Calculated properties

Within DFT-PBEsol, Ba2Zn2SiSn (P-6m2) is found to have a lowest Γ-point phonon frequency excluding acoustic modes (imaginary reported as negative) of 61.67 cm-1.
Within HISS, a neutral Ni vacancy (site 2 of 3) in PtNi5Al6 (Cmmm) (36-atom cell) is found to have an electronic density of states near the Fermi level (within about 0.4 eV) of 0.276 states/eV per atom.
Yb2Pd5Pt (I4/mmm) was studied in DFT-r2SCAN, where its crystal density equals 13.16 g/cm3, its nearest-neighbor distance averaged over all atoms equals 2.876 Å, its a equals 5.790 Å, its unit cell dimension c equals 8.077 Å, its average distance from Pt to its 12 nearest neighbors equals 2.882 Å and its average distance from Pd to its 12 nearest neighbors equals 2.882 Å.
Cl_C (next to 4 Hf, 1 Nb and 1 Ta) in Hf2TaNbC4 (I4/mmm) (substituted fraction x = 1/16) was studied in DFT-HSE06, where its electronic density of states near the Fermi level (within about 0.4 eV) equals 0.228 states/eV per atom.